Simulation summary

monoclinic ZrO2 (space group P21/c), Co on Zr's site, charge 0, spin 5/2, about C1 symmetry, nucleus: Zr with 7 O at 2.05 to 2.26 Å, 3.8 Å from the atom with the most spin
functional: DFT-HSE06
net spin on the atom (in its Voronoi cell): 0.010 electrons
net s spin on the atom (in its PAW sphere): 0.003 electrons
net p spin on the atom (in its PAW sphere): 0.002 electrons
net d spin on the atom (in its PAW sphere): 0.005 electrons
net f spin on the atom (in its PAW sphere): 0.001 electrons

3C-SiC, complex of a carbon-site vacancy and aluminum on the silicon site, 3C polytype, charge 0, spin 1/2, about Cs symmetry, nucleus: Si with 4 C at 1.88 to 1.90 Å, 3.04 Å from the atom with the most spin
functional: DFT-HSE06
net spin on the atom (in its Voronoi cell): 0.013 electrons
net s spin on the atom (in its PAW sphere): 0.002 electrons
net p spin on the atom (in its PAW sphere): 0.004 electrons
net d spin on the atom (in its PAW sphere): 0.002 electrons